## Au (Fm-3m), interstitial N, in the lowest form on its migration path
RPBE results
remark: the same calculation in PBEsol missed its lab check
relaxation volume: 14.7 Å³

## beta-Si3N4, Os_Si defect, most stable geometry for each charge state
DD-r2SCAN results
remark: not checked against measurements
relaxation volume (charge 0): 6.8 Å³
slope of the formation energy with tensile biaxial strain in the (001) plane (charge 0): -122 meV/%
slope of the formation energy with tensile strain under uniaxial stress along [100] (charge 0, minimum over orientations): -110 meV/%
slope of the formation energy with tensile strain under uniaxial stress along [100] (charge 0, maximum over orientations): 20 meV/%

## rutile SnO2 (P42/mnm), In on Sn's site, in its lowest form at each charge
HSEsol results
remark: not checked against measurements
relaxation volume (charge 0): 5.3 Å³

## zinc-blende GaAs (F-43m), N_As–H_i center, most stable geometry for each charge state
DD-r2SCAN results
relaxation volume (charge 0): -11.1 Å³
slope of the formation energy with tensile biaxial strain in the (001) plane (charge 0): 59 meV/%
slope of the formation energy with tensile strain under uniaxial stress along [110] (charge 0, minimum over orientations): -18 meV/%
slope of the formation energy with tensile strain under uniaxial stress along [110] (charge 0, maximum over orientations): 76 meV/%

## cubic CoSi2 (Fm-3m), off-center H_Co
r²SCAN results
relaxation volume (192-site supercell): -1.2 Å³
distance from the defect atom to the nearest Si atom: 1.71 Å
displacement of the H defect atom from the center of its site: 0.90 Å
Bader charge of the H defect atom: -0.73 e

## B1 MgO, O_i defect, most stable geometry for each charge state
r²SCAN results
remark: not checked against measurements
relaxation volume (charge +1, Fermi level at the valence band top): 13.6 Å³
relaxation volume (charge +1, Fermi level at the conduction band bottom): 23.4 Å³

## 4H-SiC (P63mc), C_i–O_i center, most stable geometry for each charge state
DD-r2SCAN results
remark: not checked against measurements
relaxation volume (charge 0): 17.9 Å³
slope of the formation energy with tensile biaxial strain in the (001) plane (charge 0): -300 meV/%
slope of the formation energy with tensile strain under uniaxial stress along [100] (charge 0, minimum over orientations): -172 meV/%
slope of the formation energy with tensile strain under uniaxial stress along [100] (charge 0, maximum over orientations): -21 meV/%

## zinc-blende SiGe (F-43m), Zn on Si's site, an ordered alloy, in its lowest form at each charge
DD-r2SCAN results
remark: not checked against measurements
relaxation volume (charge 0): 3.1 Å³
slope of the formation energy with tensile biaxial strain in the (001) plane (charge 0): -22 meV/%
slope of the formation energy with tensile strain under uniaxial stress along [110] (charge 0, minimum over orientations): -37 meV/%
slope of the formation energy with tensile strain under uniaxial stress along [110] (charge 0, maximum over orientations): 16 meV/%

## rutile GeO2 (P42/mnm), interstitial Al, in the lowest form on its migration path
r²SCAN results
remark: not checked against measurements
relaxation volume (charge +3, Fermi level at the valence band top): 16.2 Å³
relaxation volume (charge +3, Fermi level at the conduction band bottom): 40.9 Å³

## monoclinic InGaZnO4 (P2/m), Rh_Ga defect, ordered cation arrangement, most stable geometry at each charge q
r²SCAN results
remark: not checked against measurements
relaxation volume (charge +1, Fermi level at the valence band top): 5.7 Å³
relaxation volume (charge +1, Fermi level at the conduction band bottom): 8.9 Å³

## o-HfO2 (Pca21), N_O–Ti_Hf center, most stable geometry for each charge state
r²SCAN results
remark: not checked against measurements
relaxation volume (charge +3, Fermi level at the valence band top): 1.4 Å³
relaxation volume (charge +3, Fermi level at the conduction band bottom): 6.7 Å³
slope of the formation energy with tensile biaxial strain in the (001) plane (charge +3, Fermi level at the valence band top): -15 meV/%
slope of the formation energy with tensile strain under uniaxial stress along [100] (charge +3, Fermi level at the valence band top): -19 meV/%

## B3 AlAs, Cu_i defect, in the lowest-energy configuration along its migration path
r²SCAN results
remark: not checked against measurements
relaxation volume (charge +1, Fermi level at the valence band top): 5.7 Å³
relaxation volume (charge +1, Fermi level at the conduction band bottom): 2.6 Å³